Crystal, Space group, Case, Theory, Shortest distance from Si to the nearest Si [Å], Shortest distance from Si to the nearest Hf [Å], Shortest distance from Hf to the nearest Hf [Å]
Hf2Si, I4/mcm, "antisite disorder, long-range order parameter 0.74, where 1 is ordered and 0 random", DFT (PBEsol), 2.35, 2.52, 2.65